amorphous Si₃N₄ bearing fluorine and NH in a rearranged geometry, one impact of a neutral 35 eV Ar atom, incident along the normal, aimed at a point 0.1 Å from the middle of the widest gap between the top atoms, on a line that passes 0.24 Å from H 1.7 Å below the top and 0.37 Å from N 2.5 Å below the top, slab at 0 K, depths below the host's highest atom, negative above it by r2SCAN molecular dynamics (remark: one trajectory, not a mean; a learned potential made the glass) => distance from the projectile to its nearest atom (at 1 fs) 2.95 Å, distance from the projectile to its nearest atom (at 6 fs) 2.30 Å, distance from the projectile to its nearest atom (at 11 fs) 1.70 Å, distance from the projectile to its nearest atom (at 16 fs) 1.45 Å, distance from the projectile to its nearest atom (at 21.5 fs) 1.69 Å, distance from the projectile to its nearest atom (at 22.5 fs) 1.70 Å
bare silicon (100) with p(2×2) dimer buckling, one impact of a neutral 25 eV H atom, incident along the normal, on a line that passes 1.79 Å from Si at the top and 0.84 Å from Si 1.4 Å below the top, slab at 0 K, depths below the host's highest atom, negative above it by r2SCAN molecular dynamics (remark: the pseudopotentials make the closest collision's repulsion too low; one trajectory, not a mean) => distance from the projectile to its nearest atom (at 0.1 fs) 3.08 Å, distance from the projectile to its nearest atom (at 1 fs) 2.59 Å, distance from the projectile to its nearest atom (at 1.9 fs) 2.17 Å, distance from the projectile to its nearest atom (at 2.8 fs) 1.86 Å, distance from the projectile to its nearest atom (at 3.7 fs) 1.66 Å, distance from the projectile to its nearest atom (at 4.6 fs) 1.17 Å
O/Mo(110) (2×1), θ = 0.5 ML, threefold-hollow adsorption, one impact of a neutral 35 eV Ar atom, incident along the normal, aimed at a point 0.1 Å from the highest Mo atom, on a line that passes 1.77 Å from O 1.1 Å above the top and 1.78 Å from O 1.1 Å above the top, slab at 0 K, depths below the host's highest atom, negative above it by r2SCAN molecular dynamics (remark: one trajectory, not a mean) => distance from the projectile to its nearest atom (at 1 fs) 3.55 Å, distance from the projectile to its nearest atom (at 6 fs) 3.00 Å, distance from the projectile to its nearest atom (at 11 fs) 2.51 Å, distance from the projectile to its nearest atom (at 16 fs) 2.14 Å, distance from the projectile to its nearest atom (at 22.4 fs) 1.59 Å, distance from the projectile to its nearest atom (at 24.7 fs) 1.48 Å
chlorine-terminated germanium (100) in the 2×1 reconstruction (one Cl at each end of every dimer), one impact of a neutral 50 eV Ar atom, incident along the normal, aimed at a point 0.1 Å from the middle of the widest gap between the top atoms, on a line that passes 0.09 Å from Ge 2.6 Å below the top and 1.91 Å from Ge 4.0 Å below the top, slab at 0 K, depths below the host's highest atom, negative above it by r2SCAN molecular dynamics (remark: one trajectory, not a mean) => distance from the projectile to its nearest atom (at 26.1 fs) 2.78 Å, distance from the projectile to its nearest atom (at 30.3 fs) 2.40 Å, distance from the projectile to its nearest atom (at 41.2 fs) 1.34 Å, distance from the projectile to its nearest atom (at 88.9 fs) 3.18 Å, distance from the projectile to its nearest atom (at 131 fs) 2.93 Å, distance from the projectile to its nearest atom (at 174.7 fs) 3.89 Å
rearranged form of amorphous Al2O3 with F, one impact of a neutral 15 eV Ar atom, incident along the normal, on a line that passes 1.32 Å from F 0.7 Å above the top and 1.45 Å from Al 0.5 Å below the top, slab at 0 K, depths below the host's highest atom, negative above it by r2SCAN molecular dynamics (remark: one trajectory, not a mean; a learned potential made the glass) => distance from the projectile to its nearest atom (at 47 fs) 2.00 Å, distance from the projectile to its nearest atom (at 59.9 fs) 2.39 Å, distance from the projectile to its nearest atom (at 100.2 fs) 2.77 Å, distance from the projectile to its nearest atom (at 136.2 fs) 2.81 Å, distance from the projectile to its nearest atom (at 154.2 fs) 3.10 Å, distance from the projectile to its nearest atom (at 190.2 fs) 3.71 Å
bare α-quartz SiO₂(0001), siloxane-reconstructed, one impact of a neutral 25 eV H atom, incident along the normal, aimed at a point 0.1 Å from the highest Si atom, on a line that passes 1.57 Å from O at the top and 1.51 Å from O 0.1 Å below the top, slab at 0 K, depths below the host's highest atom, negative above it by r2SCAN molecular dynamics (remark: the pseudopotentials make the closest collision's repulsion too low; one trajectory, not a mean) => distance from the projectile to its nearest atom (at 0.1 fs) 2.87 Å, distance from the projectile to its nearest atom (at 1 fs) 2.37 Å, distance from the projectile to its nearest atom (at 2 fs) 1.79 Å, distance from the projectile to its nearest atom (at 2.9 fs) 1.18 Å, distance from the projectile to its nearest atom (at 4.1 fs) 0.71 Å, distance from the projectile to its nearest atom (at 4.6 fs) 0.87 Å
bare TiN(100), one impact of a neutral 50 eV Ar atom, incident along the normal, aimed at a point 0.1 Å from the middle of the widest gap between the top atoms, on a line that passes 1.40 Å from N at the top and 1.58 Å from N at the top, slab at 0 K, depths below the host's highest atom, negative above it by r2SCAN molecular dynamics (remark: one trajectory, not a mean) => distance from the projectile to its nearest atom (at 0.8 fs) 4.07 Å, distance from the projectile to its nearest atom (at 5 fs) 3.47 Å, distance from the projectile to its nearest atom (at 9.2 fs) 2.89 Å, distance from the projectile to its nearest atom (at 13.4 fs) 2.35 Å, distance from the projectile to its nearest atom (at 17.8 fs) 1.92 Å, distance from the projectile to its nearest atom (at 22.8 fs) 1.69 Å